ScB₁₂ on 4H-SiC(0001̄) by DFT (r2SCAN) -> interfacial energy per unit area (γ_int) 1.42 J/m2
Mo2C on AlGaN2(10-10) by DFT (r2SCAN) -> interfacial energy per unit area (γ_int) 2.27 J/m2
VPd₃ on CdSe(0001) by DFT (r2SCAN) -> interfacial energy per unit area (γ_int) 0.73 J/m2
ScGa₂ on InAlAs₂(001) by DFT (r2SCAN) -> interfacial energy per unit area (γ_int) 0.33 J/m2
Y on InGaP2(001) by DFT (r2SCAN) -> interfacial energy per unit area (γ_int) -3.62 J/m2
Ru₂Si on Si(111), with S segregated at the interface by DFT (r2SCAN) -> interfacial energy per unit area (γ_int) 0.03 J/m2
HfMo₂ on 4H-SiC(0001̄) by DFT (r2SCAN) -> interfacial energy per unit area (γ_int) 0.54 J/m2
IrSn₂ on AlN(0001̄) by DFT (r2SCAN) -> interfacial energy per unit area (γ_int) 2.25 J/m2